Computed values

- La6SnS4 (Cmcm): r2SCAN+rVV10 La 5d PDOS per atom integrated over occupied states 2.1, occupied La 5d band centre relative to EF -2.70 eV, La 4f PDOS per atom integrated over occupied states 0.2, occupied La 4f band centre relative to EF -2.27 eV, Sn 5s PDOS per atom integrated over occupied states 1.3, occupied Sn 5s band centre relative to EF -7.07 eV
- RhPdPtCu (P4mm): DFT-r2SCAN Rh 4d PDOS per atom integrated over occupied states 8.1, occupied Rh 4d band centre relative to EF -2.76 eV, Pd 4d PDOS per atom integrated over occupied states 9.3, occupied Pd 4d band centre relative to EF -2.93 eV, Pt 5d PDOS per atom integrated over occupied states 9.0, occupied Pt 5d band centre relative to EF -3.48 eV